DFT results

* BaNi2P2O8 (R-3): r2SCAN+U shifted to the HSE06 gap n(E ⊥ c) at 589 nm 1.76, n (E ∥ c, λ = 589 nm) 1.75
* Co3InSnS2 (R-3m): r2SCAN shifted to the HSE06 gap n(E ⊥ c) at 589 nm 3.29, n (E ∥ c, λ = 589 nm) 3.50